Computed values

Compound & Space group & Theory & Bulk modulus B$_{0}$ [GPa] \\
\hline
NbW & P4/nmm & PET-OMAD-S (machine-learned potential) & 211 \\